1. zirconium carbide ZrC2 in P6/mmm, constrained to the ZrB2 lattice: rSCAN near-Fermi-level density of states (DOS, window half-width ≈ 0.2 eV) 0.310 states/eV per atom, Fermi velocity averaged over the Fermi surface 8.388 10⁵ m/s
2. TaZrVN3 in P3, on the lattice of TaNbVN3: HISS+SOC near-Fermi-level density of states (DOS, window half-width ≈ 0.4 eV) 0.211 states/eV per atom
3. MgZr2Au intermetallic in P4mm: HSE12s near-Fermi-level density of states (DOS, window half-width ≈ 0.2 eV) 0.311 states/eV per atom, Fermi velocity averaged over the Fermi surface 5.859 10⁵ m/s
4. YTeH in P-6m2, uniaxial [0001] strain of -3.6%, laterally clamped: r2SCAN+rVV10 E_strain 13.12 meV/atom, tension-positive uniaxial stress -6.086 GPa